{"formula": "La4Rh12B3As", "sg": "No. 229", "xc": "DFT-r2SCAN", "La 5d electron count per atom (filled states)": 2.0, "EF-referenced center of mass of the occupied La 5d partial DOS [eV]": -2.59, "La 4f electron count per atom (filled states)": 0.2, "EF-referenced center of mass of the occupied La 4f partial DOS [eV]": -1.87, "Rh 4d electron count per atom (filled states)": 8.3, "EF-referenced center of mass of the occupied Rh 4d partial DOS [eV]": -2.27}
{"formula": "AgZnGa", "sg": "No. 12", "xc": "DFT-r2SCAN", "Ga 4p electron count per atom (filled states)": 2.6, "EF-referenced center of mass of the occupied Ga 4p partial DOS [eV]": -3.38}
{"formula": "U2PtSi2", "sg": "No. 12", "xc": "DFT-r2SCAN", "Si 3p electron count per atom (filled states)": 2.6, "EF-referenced center of mass of the occupied Si 3p partial DOS [eV]": -3.30}
{"formula": "Sr2Cu3O4I2", "sg": "No. 139", "xc": "r²SCAN+U", "Cu 3d electron count per atom (filled states)": 9.2, "occupied Cu 3d band center relative to the valence band maximum [eV]": -4.07, "O 2p electron count per atom (filled states)": 5.2, "occupied O 2p band center relative to the valence band maximum [eV]": -3.11, "I 5p electron count per atom (filled states)": 5.7, "occupied I 5p band center relative to the valence band maximum [eV]": -1.97}
{"formula": "SrLa3V4O16", "sg": "No. 115", "xc": "DFT-r2SCAN", "O 2p electron count per atom (filled states)": 4.7, "EF-referenced center of mass of the occupied O 2p partial DOS [eV]": -1.71}
{"formula": "K2CoCl2F2", "sg": "No. 12", "xc": "r²SCAN+U", "K 3p electron count per atom (filled states)": 6.0, "occupied K 3p band center relative to the valence band maximum [eV]": -11.54, "Co 3d electron count per atom (filled states)": 7.2, "occupied Co 3d band center relative to the valence band maximum [eV]": -2.50, "Cl 3p electron count per atom (filled states)": 5.7, "occupied Cl 3p band center relative to the valence band maximum [eV]": -1.90}
{"formula": "BaMgAuSn2", "sg": "No. 119", "xc": "DFT-r2SCAN", "Ba 5p electron count per atom (filled states)": 6.0, "EF-referenced center of mass of the occupied Ba 5p partial DOS [eV]": -13.81, "Au 5d electron count per atom (filled states)": 9.7, "EF-referenced center of mass of the occupied Au 5d partial DOS [eV]": -4.59, "Sn 5s electron count per atom (filled states)": 1.6, "EF-referenced center of mass of the occupied Sn 5s partial DOS [eV]": -7.44}
{"formula": "Sr3In3Ga8", "sg": "No. 71", "xc": "DFT-r2SCAN", "Ga 4p electron count per atom (filled states)": 2.3, "EF-referenced center of mass of the occupied Ga 4p partial DOS [eV]": -3.16}
{"formula": "Y3IrGa5", "sg": "No. 189", "xc": "DFT-r2SCAN", "Y 4d electron count per atom (filled states)": 2.0, "EF-referenced center of mass of the occupied Y 4d partial DOS [eV]": -2.24, "Ir 5d electron count per atom (filled states)": 8.0, "EF-referenced center of mass of the occupied Ir 5d partial DOS [eV]": -2.52, "Ga 4s electron count per atom (filled states)": 1.0, "EF-referenced center of mass of the occupied Ga 4s partial DOS [eV]": -6.58}
{"formula": "AgInAlSe4", "sg": "No. 82", "xc": "r²SCAN+rVV10", "Se 4p electron count per atom (filled states)": 4.5, "EF-referenced center of mass of the occupied Se 4p partial DOS [eV]": -2.28}
{"formula": "AcInTeO6", "sg": "No. 163", "xc": "DFT-r2SCAN", "O 2p electron count per atom (filled states)": 4.9, "occupied O 2p band center relative to the valence band maximum [eV]": -1.92}
{"formula": "Cs2IrI2Cl4", "sg": "No. 139", "xc": "r²SCAN+rVV10", "Cs 5p electron count per atom (filled states)": 6.0, "EF-referenced center of mass of the occupied Cs 5p partial DOS [eV]": -7.09, "Ir 5d electron count per atom (filled states)": 7.3, "EF-referenced center of mass of the occupied Ir 5d partial DOS [eV]": -2.70, "I 5p electron count per atom (filled states)": 5.2, "EF-referenced center of mass of the occupied I 5p partial DOS [eV]": -1.55}